First-principles data

CaGeO₃ wollastonite (P1̄, #2), for T = 300 K by DFT (r2SCAN) -> size of cubic forces relative to harmonic forces in per cent for classical thermal motion 16, percent 4-phonon contribution to τ⁻¹ of heat-carrying phonons 17, off-diagonal contribution to lattice thermal conductivity in percent 21
Nb₂NiMg₂O₈ (C2/c, #15), for T = 600 K by r2SCAN+U -> size of cubic forces relative to harmonic forces in per cent for classical thermal motion 20, percent 4-phonon contribution to τ⁻¹ of heat-carrying phonons 12, off-diagonal contribution to lattice thermal conductivity in percent 28